Calculated properties

LaRuSn₂ in Cmcm / r²SCAN / N(E_F) including spin-orbit coupling: 0.75 per eV per atom
Li2Mg6Au in P-3m1 / r²SCAN / N(E_F) including spin-orbit coupling: 0.29 per eV per atom
PdCu₄Au₅ in P4/mmm / r²SCAN / N(E_F) including spin-orbit coupling: 0.30 per eV per atom
ZrRhIrCu in Pmmm / r²SCAN / N(E_F) including spin-orbit coupling: 0.86 per eV per atom / E_coh with spin-orbit coupling: 5.90 eV atom⁻¹
La₂TaIr₄Si₃ in P4̄m2 / r²SCAN / N(E_F) including spin-orbit coupling: 0.63 per eV per atom / E_coh with spin-orbit coupling: 6.49 eV atom⁻¹
SrIrAl in P4/nmm / r²SCAN / N(E_F) including spin-orbit coupling: 0.38 per eV per atom
Pb₂BiAuTe₂S₃ in Pmmn / r2SCAN+rVV10 / N(E_F) including spin-orbit coupling: 0.08 per eV per atom
CaAuIn₂ in Cmcm / r²SCAN / N(E_F) including spin-orbit coupling: 0.28 per eV per atom
ordered Hf₁.₅Zr₁.₅Sn in Pmmm / r²SCAN / N(E_F) including spin-orbit coupling: 0.82 per eV per atom
Cr₃Sn₂Se₈ in C2/m / r²SCAN / N(E_F) including spin-orbit coupling: 0.08 per eV per atom
Sr₂SnBi₂ in P4/mbm / r2SCAN+rVV10 / N(E_F) including spin-orbit coupling: 0.57 per eV per atom
Ag2AlSn in P4/mmm / r²SCAN / N(E_F) including spin-orbit coupling: 0.31 per eV per atom
MnAu3 in P63/mmc / r²SCAN / N(E_F) including spin-orbit coupling: 0.36 per eV per atom
MgHf₂Rh₄Zn in R3̄m / r²SCAN / N(E_F) including spin-orbit coupling: 0.16 per eV per atom / E_coh with spin-orbit coupling: 5.44 eV atom⁻¹
La₃Ni₈Au in R3m / r²SCAN / N(E_F) including spin-orbit coupling: 0.54 per eV per atom
Sc₄MgIr₅ in P4/mmm / r²SCAN / N(E_F) including spin-orbit coupling: 0.22 per eV per atom / E_coh with spin-orbit coupling: 5.94 eV atom⁻¹